Computed values

| crystal | symmetry | case | functional | remark | calculated minimum direct band gap [eV] | observed |
|---|---|---|---|---|---|---|
| tetragonal Na3AsS4 | P-421c, #114 | (001) slab, 7.2 Å thick film | HSE06@PBE | - | 3.335 | - |
| HfZrO4 | I41/a | (110) surface, 3.5 Å film | HSE06@PBE | - | 5.642 | - |
| monoclinic Al4GeO8 | C2/m, #12 | - | PBE0@PBE | - | 6.618 | - |
| trigonal InAlSb2 | P3m1, #156 | (11-20) slab, 8.9 Å thick film | HSE06@PBE | - | 1.850 | - |
| tetragonal Mg3H2Cl4 | I4/mmm, #139 | - | HSE06@PBE | - | 5.213 | - |
| monoclinic YIn2GaN4 | Cm, #8 | (010) slab, 7.1 Å thick film | HSE06@PBE | - | 1.865 | - |
| hexagonal MoSSe | P63mc, #186 | - | PBE+D3(BJ) | - | 1.578 | - |
| tetragonal CaBiS2F | P4/nmm, #129 | - | HSE06@PBE | doubtful: the k-points may have missed a band edge, or a crossing of bands | 1.159 | - |
| As | Cmce | sheet, 3 layers | LDA | - | 0.172 | bulk As (orthorhombic, Cmce): band gap = 0.3 eV (approximate, electrical gap, conductivity vs temperature) |
| rhombohedral AsSbSe2Te | R3m, #160 | sheet, 1L | HSE06@PBE | - | 1.341 | - |
| tetragonal GeS2 | P42/nmc, #137 | sheet, number of layers: 2 | HSE06@PBE | - | 2.558 | - |
| K5Ba2Sb3 | I4/mmm | - | GGA-PBEsol | - | 0.569 | - |
| B2NP | P3m1 | (11-20) surface, 8.6 Å film | GGA-PBEsol | - | 0.873 | - |
| orthorhombic Zn2SeTe | Pmn21, #31 | - | GGA-PBEsol | - | 0.790 | ZnSe0.5Te0.5 (alloy, F-43m): band gap = 2.3 eV |
| monoclinic GeSi2N4 | P21/m, #11 | (001) slab, 13.6 Å thick film | HSE06@PBE | - | 4.484 | - |
| AlAs | - | (110) film, about 8 Å thick, with Sb for the outermost As | BLYP | - | 1.116 | - |